Stillinger-Weber (force field) run on CdHg2S2Se (Cmc21) finished: lowest q = 0 optical phonon frequency ν_opt (minus sign if imaginary) = 59.59 cm^-1
PET-OMat-S (machine-learned potential) run on tetragonal Sc5HfAg4 intermetallic (P4/mmm) finished: lowest q = 0 optical phonon frequency ν_opt (minus sign if imaginary) = 44.71 cm^-1
PET-OMat-S (machine-learned potential) run on cubic MgHfCo2 intermetallic (Fm-3m) finished: lowest q = 0 optical phonon frequency ν_opt (minus sign if imaginary) = 183.6 cm^-1
MACE-MPA-0 (machine-learned potential) run on cubic TiIrCoCu intermetallic (F-43m) finished: lowest q = 0 optical phonon frequency ν_opt (minus sign if imaginary) = 159.4 cm^-1
MACE-MPA-0 (machine-learned potential) run on tetragonal ordered Au3In0.5Al0.5 (P4/mmm) finished: lowest q = 0 optical phonon frequency ν_opt (minus sign if imaginary) = 34.15 cm^-1
Stillinger-Weber (force field) run on trigonal Cd4S2SeTe (P3m1) finished: lowest q = 0 optical phonon frequency ν_opt (minus sign if imaginary) = 47.73 cm^-1
MACE-MPA-0 (machine-learned potential) run on rhombohedral Hf2NbMn3 intermetallic (R-3m) finished: lowest q = 0 optical phonon frequency ν_opt (minus sign if imaginary) = 100.9 cm^-1
MACE-MPA-0 (machine-learned potential) run on tetragonal Sc3Ru2Pt intermetallic (P4/mmm) finished: lowest q = 0 optical phonon frequency ν_opt (minus sign if imaginary) = 84.92 cm^-1
r2SCAN run on cubic magnesium germanide finished: lowest q = 0 optical phonon frequency ν_opt (minus sign if imaginary) = 221.9 cm^-1
PET-OMAD-S (machine-learned potential) run on rhombohedral barium bismuth chloride (Ba2BiCl) (R-3m) finished: lowest q = 0 optical phonon frequency ν_opt (minus sign if imaginary) = 66.81 cm^-1
PET-OMAD-S (machine-learned potential) run on BaMg2Au2 (I4/mmm) finished: lowest q = 0 optical phonon frequency ν_opt (minus sign if imaginary) = 67.90 cm^-1
LDA run on Sc4ZrFe5 (P4/mmm) finished: lowest q = 0 optical phonon frequency ν_opt (minus sign if imaginary) = 52.03 cm^-1